First-principles data

Si2 Ta1 Ti1 (P4/mmm), in the unit cell of TiTaAl<sub>2</sub>; r2SCAN; average DOS within approximately ±0.2 eV of the Fermi level 0.590 states/eV per atom; isotropically averaged Drude plasma energy 5.863 eV; ab-plane unscreened plasma frequency 5.985 eV; c-axis Drude plasma frequency 5.612 eV; ρ × λ (directional average) 9.362 10⁻¹⁶ Ω m²; ρ<sub>0λ</sub> within the basal plane 9.165 10⁻¹⁶ Ω m²
CsCl-type RuSi (Pm-3m); PBEsol; average DOS within approximately ±0.2 eV of the Fermi level 0.116 states/eV per atom; isotropically averaged Drude plasma energy 5.659 eV; ρ × λ (directional average) 17.70 10⁻¹⁶ Ω m²
MAX-phase niobium gallium carbide; LDA; average DOS within approximately ±0.2 eV of the Fermi level 0.431 states/eV per atom
δ-titanium hydride; PBEsol; average DOS within approximately ±0.2 eV of the Fermi level 0.561 states/eV per atom; average Fermi velocity 1.952 10⁵ m/s; isotropically averaged Drude plasma energy 2.949 eV; ρ × λ (directional average) 10.65 10⁻¹⁶ Ω m²
Cu2RhAg (P3m1), on the lattice of Ru2RhAg; PBEsol; average DOS within approximately ±0.2 eV of the Fermi level 0.781 states/eV per atom; average Fermi velocity 3.888 10⁵ m/s; isotropically averaged Drude plasma energy 6.269 eV; ab-plane unscreened plasma frequency 6.822 eV; c-axis Drude plasma frequency 4.983 eV; ρ × λ (directional average) 8.320 10⁻¹⁶ Ω m²
CrB-type nickel monoboride, 12 GPa; LDA; average DOS within approximately ±0.2 eV of the Fermi level 0.260 states/eV per atom; average Fermi velocity 5.086 10⁵ m/s
CsCl-type MgPd (Pm-3m); optB86b-vdW; average DOS within approximately ±0.2 eV of the Fermi level 0.450 states/eV per atom; average Fermi velocity 7.970 10⁵ m/s; isotropically averaged Drude plasma energy 7.716 eV; ρ × λ (directional average) 7.954 10⁻¹⁶ Ω m²
In3 La1 (Pm-3m), uniaxial strain ∥ [110]: +4.5%; revPBE; average DOS within approximately ±0.2 eV of the Fermi level 0.519 states/eV per atom
C1 Hf1 Ta1 (P3m1); PBEsol; average DOS within approximately ±0.2 eV of the Fermi level 0.927 states/eV per atom; average Fermi velocity 3.051 10⁵ m/s; isotropically averaged Drude plasma energy 4.557 eV; ab-plane unscreened plasma frequency 4.561 eV; c-axis Drude plasma frequency 4.547 eV; ρ × λ (directional average) 8.402 10⁻¹⁶ Ω m²
fluorite-type cobalt disilicide (Fm-3m), uniaxial strain ∥ [001]: -0.75%; PBEsol; average DOS within approximately ±0.2 eV of the Fermi level 0.339 states/eV per atom; average Fermi velocity 7.530 10⁵ m/s; isotropically averaged Drude plasma energy 6.460 eV; ab-plane unscreened plasma frequency 6.487 eV; c-axis Drude plasma frequency 6.405 eV; ρ × λ (directional average) 9.231 10⁻¹⁶ Ω m²; vs experimental value: unstrained CoSi2 (Fm-3m): plasma energy 5.8 eV (optical)
α-ThSi2-type lanthanum disilicide; PBE; average DOS within approximately ±0.2 eV of the Fermi level 0.499 states/eV per atom
Pd (Fm-3m), at 2 GPa; PBEsol; average DOS within approximately ±0.2 eV of the Fermi level 2.097 states/eV per atom; average Fermi velocity 2.989 10⁵ m/s; G<sub>VRH</sub> 55.47 GPa; Young's modulus E in the Hill approximation 153.2 GPa; elastic stiffness coefficient c<sub>11</sub> 257.5 GPa; elastic stiffness coefficient c<sub>12</sub> 192.9 GPa; vs experimental value: Pd (Fm-3m) at ambient pressure: Young's modulus 123 GPa (polycrystal, conventional grain size), C11 224 GPa (single crystal, 298 K); Pd (fcc, Fm-3m) at ambient pressure: shear modulus 44 GPa, C12 173 GPa